Simulation summary

According to transition-state theory on r2SCAN+rVV10, the reaction NH3(g) → NH2* + H* (dissociative adsorption) at facing atoms of two dimer rows (bare Si and bare Si) on clean 2×1-reconstructed Si(001) (periodic cell with a 2.36 nm² cross section) (remark: this method missed its lab check on barriers; the path was followed in a higher electronic state) has a lg(r/s⁻¹) per vacant site for reaction from the gas phase at 600 °C and 1 Torr of 4.8, a lg(r/s⁻¹) per vacant site for reaction from the gas phase at 800 °C and 1 Torr of 4.4, a lg(r/s⁻¹) per vacant site for reaction from the gas phase at 1000 °C and 1 Torr of 4.1, a common logarithm of the rate coefficient in s⁻¹ for reaction from the adsorbed state at T = 400 °C of 4.5, a common logarithm of the rate coefficient in s⁻¹ for reaction from the adsorbed state at T = 600 °C of 6.4 and a common logarithm of the rate coefficient in s⁻¹ for reaction from the adsorbed state at T = 800 °C of 7.5.